{"formula": "ZnF2 in its bulk form", "sg": "P42/mnm", "case": "etch reaction ZnF2(s) + CH4(g) → ZnF(CH3)(g) + HF(g)", "xc": "RPBE//r2SCAN+rVV10", "remark": "only r2SCAN+rVV10 has a lab check's verdict", "total reaction energy per atom removed [eV]": 1.84}
{"formula": "Cu vacancy on Al/Cu-terminated θ-CuAl2(101)", "case": "lowest-energy surface reconstruction found within the (1×1) cell", "xc": "GGA-PBEsol", "remark": "not checked against measurements; this form of the face wouldn't be stable in equilibrium", "effective formation energy for the stoichiometric composition of the bulk at 300 °C, relative to that bulk [eV]": 0.18}
{"formula": "hydroxylated monoclinic HfO2(-111), with 2.3 terminal OH and 2.3 bridging OH per nm²", "case": "C atom (bonded to 3 H and Si; one of 3 alike) of intact adsorbed SiHMe3, coverage 0.76 per nm²", "xc": "r2SCAN+rVV10", "d_C-H [Å]": 1.09, "d_C-Si [Å]": 1.86, "vertical offset Δz from the highest non-H atom of the pre-adsorption surface [Å]": 3.0}
{"formula": "a-In–Ga–Zn–O with cation ratio In:Ga:Zn = 1:2:1", "case": "In atom (bonded to 6 O at 2.10 to 2.46 Å), pristine, quenched model 4", "xc": "HSE06 on r2SCAN geometries", "remark": "such values missed their lab check, which had only other elements; a learned potential made the glass", "nuclear quadrupole interaction constant C_Q(¹¹⁵In) [MHz]": -231}
{"formula": "SiH2Cl2* on acac-precovered NiSi(111) (mixed Ni–Si termination, 1.9 acac ligands/nm²)", "case": "1.54 nm² cell, acac: acetylacetonate", "xc": "rev-vdW-DF2", "adsorbate net charge from Bader charge analysis [e]": -0.23, "ΔΦ_ads [eV]": 0.34, "maximum harmonic vibrational wavenumber of the adsorbate [cm^-1]": 1919}
{"formula": "CHCC* fragmentation step giving CH* + C2* on an Ni(111) slab", "xc": "RPBE//rev-vdW-DF2", "remark": "not checked against measurements", "reaction energy relative to isolated adsorbed species, without coadsorbate interactions [eV]": 0.25}
{"formula": "one Na atom on unsupported monolayer h-BN with a four-atom pore (one N and its three neighbours missing)", "case": "relaxed adsorption geometry", "xc": "r2SCAN+rVV10", "remark": "this method missed its lab check", "d⊥ from the sheet mid-plane [Å]": 0.60}
{"formula": "Mo on S's site in free-standing monolayer 2H-MoS2", "xc": "r2SCAN+rVV10 with spin–orbit coupling", "remark": "such values missed their lab check", "trap level Et − Ev (+/0) [eV]": 0.37, "trap depth Ec − Et (+/0) [eV]": 1.36, "vacuum-aligned ε(+1/0) [eV]": -5.75, "trap level Et − Ev (0/-) [eV]": 1.38, "trap depth Ec − Et (0/-) [eV]": 0.35, "vacuum-aligned ε(0/-1) [eV]": -4.75}
{"formula": "a-In–Ga–Zn–O with cation ratio In:Ga:Zn = 2:1:1", "case": "O atom (of a hydroxyl; neighbours Zn at 2.04 Å (which has 4 O), In at 2.14 Å (6 O), Ga at 2.18 Å (5 O); H at 1.022 Å; 1.02 Å from the defect) at interstitial H (charge +1; as a hydroxyl; nearest metals Zn at 2.4 Å, Ga at 2.5 Å, In at 2.6 Å, In at 2.7 Å and In at 2.7 Å)", "xc": "HSE06 ΔSCF on r2SCAN geometries", "remark": "a learned potential made the glass; without the cell's charged background, about 0.2 eV higher per unit of positive charge", "O 1s XPS binding energy shift vs. the mean over O atoms in the defect-free film [eV]": 1.36}
{"formula": "CH3CH(CH3)CH3 adsorbed on Hf/N-terminated HfN(100)", "xc": "optB88-vdW//rev-vdW-DF2", "remark": "the same calculation in rev-vdW-DF2 missed its lab check; the program warned about an electronic state", "E_ads (negative if bound) [eV]": -0.53, "energy of formation from CH4(g) and H2(g) [eV]": 1.37}
{"formula": "product complex of the gas-phase ligand exchange Rh(acac)3 + AlH3 → RhH(acac)2 + AlH2(acac)", "case": "singlet; acac: acetylacetonate", "xc": "PBE0-D3(BJ)//ωB97X-D3(BJ)", "remark": "not checked against measurements", "ΔH_298 with respect to the isolated reactants [kJ/mol]": -233.5}
{"formula": "wurtzite Al0.75Sc0.25N with germanium substituted on 12.5% of cation sites and a compensating cation-vacancy concentration of 4.17% of cation sites", "case": "unstressed, one Al28Sc12Ge6N48 SQS, +P to −P along the lowest unconstrained path located, 48 f.u. switched", "xc": "r2SCAN+rVV10", "remark": "not checked against measurements", "energy barrier for polarization reversal [meV per formula unit]": 61.8}
{"formula": "the gas-phase reaction cyclo[CH(CH2CH3)CH2CH2CH2CH2] → cyclo[CH2CH2CH2CH2CH] + C2H5", "xc": "a collision-limit estimate on PBE0-D3(BJ) with Lindemann falloff", "remark": "not checked against measurements", "log10 of the upper limit to the rate constant in s⁻¹ at 300 °C in 100 Pa of N2": -10.4}
{"formula": "Ti at a (11-22)[1-100] STGB in hcp Ru", "case": "occupying Ru lattice sites, 4.23 solutes per nm²", "xc": "LAK + Landauer transport", "remark": "the same calculation in r2SCAN missed its lab check on pure metals' clean boundaries; may not be converged", "solute-induced increase in specific grain boundary resistance [fΩ m²]": 0.213, "RA [fΩ m²]": 0.606, "average reflection probability R [%]": 50.6, "Landauer conductance per unit cross-sectional area [×10¹⁵ S/m²]": 0.8339}
{"formula": "cleavage of the SnClBr–Br bond in gas-phase SnClBr2", "xc": "B2GP-PLYP-D3(BJ)//ωB97X-D3(BJ)", "remark": "not checked against measurements", "dissociation energy at 0 K [eV]": 1.34}
{"formula": "aqueous HF + HCl etch step that breaks the Si-O bond of the SiO2 model cluster Si(OSiH3)2(OH)-OSiH3", "case": "1 M pre-complexed etchant, +3 explicit H2O, associative route", "xc": "ωB97M-V/SMD//B3LYP-D4", "remark": "this method missed its lab check", "ΔGPC relative to isolated reactants (T = 25 °C) [kJ/mol]": 9.3}
{"formula": "bare W(110) substrate", "case": "ordered monolayer of the carboxylic acid C12H24O3 (R-COOH → RCOO* + ½ H2, R = 11-hydroxyundecyl)", "xc": "r2SCAN+rVV10 on rev-vdW-DF2 geometries", "remark": "not checked against measurements; a small difference, which magnifies errors; at one density or more, a carboxylate has bent over, and binds through its carbon too", "ΔE per added molecule (3.54 → 4.04 molecules/nm², ΔE < 0 favorable) [eV]": -2.2}
{"formula": "aqueous conversion of [Mn(C2H4O7P2)(H2O)4]²⁻ (octahedral, sextet, ligand bound by 2 phosphoryl O, protonated at alcohol O) to [Mn(C2H4O7P2)(H2O)3]²⁻ (trigonal bipyramidal, sextet, ligand bound by 2 phosphoryl O, protonated at alcohol O)", "case": "balanced by liquid water; ligand, in any protonation state: 1-hydroxyethane-1,1-diphosphonate", "xc": "PBE0-D3(BJ)/SMD//B3LYP-D4 with no outer waters", "remark": "not checked against measurements", "standard Gibbs energy difference (products − reactants) at 25 °C [kJ/mol]": 4.4}
{"formula": "free-standing (001) slab of polar orthorhombic (Pca21) Hf0.5Zr0.5O2 with 4 cation layers", "case": "in-plane cell relaxed, areas from the as-cut cell, no adsorbates, polar axis along [001], Hf and Zr on alternating planes, faces identified by the as-cut polarization", "xc": "HSE06 on r2SCAN+rVV10 geometries", "remark": "not checked against measurements; the film left that phase as it relaxed, and what it became depends on the search", "surface excess energy per unit area relative to the parent crystal, averaged over both sides [J/m²]": 0.777, "ΔE vs. bulk monoclinic (P21/c) [meV per cation]": 387.5, "ΔE_vac (P+ surface minus P− surface) [eV]": 0.00}
{"formula": "splitting of CHCHC* into CHC* and CH* on the RuAl(100) surface with aluminum as the outermost layer", "xc": "harmonic transition-state theory on RPBE//rev-vdW-DF2", "200 °C forward rate constant, log10(k/s⁻¹)": -4.8, "300 °C forward rate constant, log10(k/s⁻¹)": -1.6, "400 °C forward rate constant, log10(k/s⁻¹)": 0.7, "log10 of the reverse rate coefficient in s⁻¹ per surface site at 300 °C, for unit coverages of the reacting species": 5.5}
{"formula": "*HCOOH → *CHOH + *O on Mo(110) predosed with fluorine to 10.7 atoms nm⁻²", "case": "1.12 nm² of surface per periodic cell", "xc": "r2SCAN+rVV10//rev-vdW-DF2", "remark": "not checked against measurements; the layer rearranges into a higher form than its reference, and a lower one may exist; the layer has a lower arrangement that the search missed", "reaction energy relative to isolated adsorbed species, without coadsorbate interactions [eV]": -1.15}
{"formula": "gas-phase dissociation AsCl2(NHtBu)⁺ → AsCl(NHtBu) + Cl⁺", "xc": "ωB97M-V//ωB97X-D3(BJ)", "remark": "not checked against measurements; the ion is at best metastable", "D(0 K) [eV]": 7.69}
{"formula": "AlN(10-10), with one OH on each top Al and one H on each top N", "case": "band of the bend of NH bonded to three Al (10 modes per cell), 0.9 nm² cell", "xc": "r2SCAN+rVV10", "ν̃_harm of the band's lowest-wavenumber component [cm^-1]": 934, "position of the band's highest-lying mode in the harmonic approximation [cm^-1]": 1027}
{"formula": "H2S adsorbed on hydroxylated MgO(111), with 13.1 bridging OH per nm²", "case": "coverage 1.09 × 10¹⁴ cm⁻², molecular state", "xc": "ωB97M-V//r2SCAN+rVV10", "remark": "not checked against measurements", "adsorption energy E_ads (negative = exothermic) [eV]": -0.26}
{"formula": "Cl_i in a-In-Ga-Zn-O (In:Ga:Zn = 2:1:2)", "case": "EF = E_CBM, with respect to ½Cl2, site geometry at charge -1: chloride ion, d(Cl–Zn) = 2.26 Å, d(Cl–Ga) = 2.37 Å", "xc": "DD-PBE0", "remark": "a learned potential made the glass; not checked against measurements; one site in one model; includes a lasting rearrangement of the glass", "E_form, charge state -1 [eV]": -0.64}
{"formula": "the gas-phase reaction AlH3 → AlH + H2", "xc": "rev-vdW-DF2//PBE0-D3(BJ)", "remark": "the same calculation in ωB97M-V missed its lab check", "molar reaction enthalpy at 298 K [kJ/mol]": 112.1}
{"formula": "the gas-phase dissociation GeCl3(NH2)⁺ → GeCl2(NH2) + Cl⁺", "xc": "ωB97M-V//ωB97X-D3(BJ)", "remark": "not checked against measurements", "D(0 K) [eV]": 6.91}
{"formula": "amorphous Ga-Zn mixed oxide with a molar Ga-to-Zn ratio of 5:1", "case": "H atom (neighbours Ga at 1.61 Å (which has 4 O), Ga at 1.98 Å (4 O); nearest O at 2.44 and 2.60 Å) at an O vacancy holding one H (charge +1; as H on metal; the missing O was bonded to 3 Ga; nearest metals Ga at 1.8 Å, Ga at 2.2 Å, Ga at 2.4 Å, Ga at 3.3 Å and Ga at 3.5 Å)", "xc": "r²SCAN", "remark": "such values missed their lab check, which had only other elements; a learned potential made the glass", "nuclear quadrupole coupling constant C_Q of ²H [MHz]": 0.060, "electric-field-gradient (EFG) asymmetry η": 0.39}
{"formula": "an O vacancy near the interface of amorphous HfO2 on amorphous Al2O3", "case": "5.0 Å into the amorphous Al2O3 from interface 1, total charge 0, reaction: the O vacancy + H2 → 2 H on its cations", "xc": "HISS", "remark": "one path at one site in one model; may include a change elsewhere in the stack; not checked against measurements", "activation barrier in the forward direction [eV]": 0.32, "activation energy for the reverse reaction, Ea,r [eV]": 3.66, "EFS − EIS [eV]": -3.35}
{"formula": "a-SiO2 with an OH site density of 4.1 sites/nm²", "case": "reaction O-H* + MoF6 → O-MoF5* + HF at a full inhibitor layer of ethanol (bound by EtOH + OH* → C2H5O* + H2O; 3.4 per nm²), 1.45 nm² slab cell, gas phase at 10 Pa", "xc": "transition-state theory on r2SCAN+rVV10", "remark": "not checked against measurements; one patch of a glass that a learned potential made; the slab has a lower form; with estimated vibrations", "log10 of net reaction events per site per second at 250 °C, disregarding competing reactions": -10.6, "log10 of net reaction events per site per second at 400 °C, disregarding competing reactions": -8.3, "log10 of net reaction events per site per second at 550 °C, disregarding competing reactions": -6.8}
{"formula": "reaction CoO(Cp)* → Co(Cp)* + O* on Co(0001)", "xc": "rev-vdW-DF2", "remark": "this method puts whole depositions too far uphill", "reaction energy relative to isolated adsorbed species, without coadsorbate interactions [eV]": 0.03}
{"formula": "an extra Li atom in amorphous SiO2 with one OH group to six Si", "case": "Fermi level at mid-gap", "xc": "HSE06 on r2SCAN geometries", "remark": "not checked against measurements; the glass is a bond-switching model", "minimum-energy charge state q [e]": 1}